First-principles data

* a-Al2O3 with a surface OH coverage of 7.2 per nm², reaction SiMe3(NMe2) → SiMe3* + NMe2* (SiMe3(NMe2) = (dimethylamino)trimethylsilane), surface cell area 1.11 nm², p = 10 Pa: transition-state theory on r2SCAN+rVV10 (remark: this method missed its lab check on sticking probabilities; one patch of a glass that a learned potential made; the slab has a lower form; with estimated vibrations) log10 of the prefactor of the reaction from the adsorbed state in s⁻¹ at 250 °C 13.1, log10 of the forward rate constant from the adsorbed state (s⁻¹) at 250 °C -0.4
* amorphous TiO2 with 4.1 OH per nm², reaction O-H* + Hf(MeCp)2Me(OMe) → O-Hf(MeCp)2(OMe)* + CH4 (Hf(MeCp)2Me(OMe) = methoxo(methyl)bis(methylcyclopentadienyl)hafnium), 1.46 nm² cell, gas at 10 Pa: transition-state theory on r2SCAN+rVV10 (remark: this method missed its lab check on sticking probabilities; one patch of a glass that a learned potential made) log10 of the prefactor of the reaction from the adsorbed state in s⁻¹ at 250 °C 13.0, log10 of the forward rate constant from the adsorbed state (s⁻¹) at 250 °C 9.7
* bare Ru(0001), reaction Ru(chd)(CO)3 → Ru(chd)(CO)2* + CO* (Ru(chd)(CO)3 = tricarbonyl(1,3-cyclohexadiene)ruthenium) at a full inhibitor layer of ethanol (bound by EtOH → C2H5O* + ½ H2; 5.7 per nm²), less one molecule per cell,, 1.57 nm² cell, gas at 10 Pa: transition-state theory on r2SCAN+rVV10 (remark: not checked against measurements; from a constrained structure, not a true saddle; the inhibitors move aside, over an unknown barrier; the rate leaves out the wait in a deeper state, so may be far too fast; the top may be a constrained point on the way into the layer; with estimated vibrations) log10 of the prefactor of the reaction from the adsorbed state in s⁻¹ at 250 °C 10.6, log10 of the forward rate constant from the adsorbed state (s⁻¹) at 250 °C 3.2
* amorphous SiO2 with 4.1 OH per nm², reaction [C11H19O2]* + HfCp(NMe2)3 → NMe2* + [C11H19O2]Hf(C5H5)(NMe2)2 (HfCp(NMe2)3 = (cyclopentadienyl)tris(dimethylamido)hafnium) at a full inhibitor layer of 2,2,6,6-tetramethyl-3,5-heptanedione (enol) (bound by Hthd + OH* → C11H19O2* + H2O; 1.4 per nm²), 1.45 nm² cell, gas at 10 Pa: transition-state theory on r2SCAN+rVV10 (remark: not checked against measurements; from a constrained structure, not a true saddle; one patch of a glass that a learned potential made; the reference layer relaxed to a lower form; the slab has a lower form; with estimated vibrations) log10 of the prefactor of the reaction from the adsorbed state in s⁻¹ at 250 °C 9.6, log10 of the forward rate constant from the adsorbed state (s⁻¹) at 250 °C -32.0
* clean W(110) surface, reaction [C5H7O2]* + MoCp2H2 → H* + [C5H7O2]MoH(C5H5)2* (MoCp2H2 = bis(cyclopentadienyl)dihydridomolybdenum) at a full inhibitor layer of acetylacetone (enol) (bound by Hacac → C5H7O2* + ½ H2; 2.7 per nm²), surface cell area 1.48 nm², p = 10 Pa: transition-state theory on r2SCAN+rVV10 (remark: not checked against measurements; from a constrained structure, not a true saddle; with estimated vibrations) log10 of the prefactor of the reaction from the adsorbed state in s⁻¹ at 250 °C 12.0, log10 of the forward rate constant from the adsorbed state (s⁻¹) at 250 °C -41.7
* clean Cu(111) surface, reaction Ru(EtCp)2 → Ru(EtCp)* + EtCp* (Ru(EtCp)2 = bis(ethylcyclopentadienyl)ruthenium) at a full inhibitor layer of 1,3-dimethylimidazol-2-ylidene (bound by IMe → C5H7N2* + ½ H2; 3.4 per nm²), surface cell area 1.48 nm², p = 10 Pa: transition-state theory on r2SCAN+rVV10 (remark: not checked against measurements; a surface atom is drawn up, over an unknown barrier; from a constrained structure, not a true saddle; with estimated vibrations) log10 of the prefactor of the reaction from the adsorbed state in s⁻¹ at 250 °C 13.9, log10 of the forward rate constant from the adsorbed state (s⁻¹) at 250 °C -26.1
* amorphous Si3N4 with 4.3 NH2 and 4.3 NH per 100 Å² of surface, reaction Mo(CO)6 → Mo(CO)5* + CO at a full inhibitor layer of acetylacetone (enol) (bound by Hacac + NH2* → C5H7O2* + NH3; 3.4 per nm²), surface cell area 1.16 nm², p = 10 Pa: transition-state theory on r2SCAN+rVV10 (remark: not checked against measurements; from a constrained structure, not a true saddle; its edge-sharing tetrahedra may be unusually reactive; one patch of a glass that a learned potential made; the slab has a lower form; with estimated vibrations) log10 of the prefactor of the reaction from the adsorbed state in s⁻¹ at 250 °C 12.2, log10 of the forward rate constant from the adsorbed state (s⁻¹) at 250 °C -45.0
* bare Mo(110), reaction Ru(tmm)(CO)3 → C7H5O3Ru* + H* (by C-H scission; Ru(tmm)(CO)3 = tricarbonyl(trimethylenemethane)ruthenium) at a full inhibitor layer of 3-hexyne (bound by hexyne → C6H9* + ½ H2; 3.3 per nm²), 1.54 nm² cell, gas at 10 Pa: transition-state theory on r2SCAN+rVV10 (remark: not checked against measurements; with estimated vibrations) log10 of the prefactor of the reaction from the adsorbed state in s⁻¹ at 250 °C 10.6, log10 of the forward rate constant from the adsorbed state (s⁻¹) at 250 °C -8.7
* bare (001) face of TiSi2 in the C54 structure (Strukturbericht notation), reaction Mo(MeCp)(CO)2(NO) → Mo(MeCp)(CO)2* + NO* (Mo(MeCp)(CO)2(NO) = dicarbonyl(methylcyclopentadienyl)(nitrosyl)molybdenum), surface cell area 1.57 nm², p = 10 Pa: transition-state theory on r2SCAN+rVV10 (remark: this method missed its lab check on sticking probabilities; from a constrained structure, not a true saddle; the adsorbed molecule has a nearly broken bond; the slab has a lower form; with estimated vibrations) log10 of the prefactor of the reaction from the adsorbed state in s⁻¹ at 250 °C 12.9, log10 of the forward rate constant from the adsorbed state (s⁻¹) at 250 °C 10.1
* OH-covered wurtzite CoO(0001) (5.7 bridging OH/nm²) as a model for the native oxide on Co, reaction O-H* + HfCp(OMe)3 → O-Hf(OMe)3* + CpH (HfCp(OMe)3 = (cyclopentadienyl)trimethoxohafnium), surface cell area 1.40 nm², p = 10 Pa: transition-state theory on r2SCAN+rVV10 (remark: this method missed its lab check on sticking probabilities; includes a rearrangement of the surface; other bonds change too; with estimated vibrations) log10 of the prefactor of the reaction from the adsorbed state in s⁻¹ at 250 °C 14.8, log10 of the forward rate constant from the adsorbed state (s⁻¹) at 250 °C 9.3
* clean (100) surface of TiN, reaction Mo(NtBu)2(NMe2)2 → Mo(NtBu)2(NMe2)* + NMe2* (Mo(NtBu)2(NMe2)2 = bis(tert-butylimido)bis(dimethylamido)molybdenum) at a full inhibitor layer of trimethoxy(propyl)silane (bound by Si(nPr)(OMe)3 → SiC5H13O2* + CH3O*; 1.7 per nm²), less one molecule per cell,, surface cell area 1.78 nm², p = 10 Pa: transition-state theory on r2SCAN+rVV10 (remark: not checked against measurements; from a constrained structure, not a true saddle; with estimated vibrations) log10 of the prefactor of the reaction from the adsorbed state in s⁻¹ at 250 °C 13.1, log10 of the forward rate constant from the adsorbed state (s⁻¹) at 250 °C -2.0
* Cu2O(100) surface bearing 5.6 bridging OH groups per nm², representing the native oxide of copper, reaction Mo(cht)(CO)3 → C10H7MoO3* + H* (by C-H scission; Mo(cht)(CO)3 = tricarbonyl(cycloheptatriene)molybdenum), surface cell area 1.43 nm², p = 10 Pa: transition-state theory on r2SCAN+rVV10 (remark: this method missed its lab check on sticking probabilities; with estimated vibrations) log10 of the prefactor of the reaction from the adsorbed state in s⁻¹ at 250 °C 11.8, log10 of the forward rate constant from the adsorbed state (s⁻¹) at 250 °C -2.2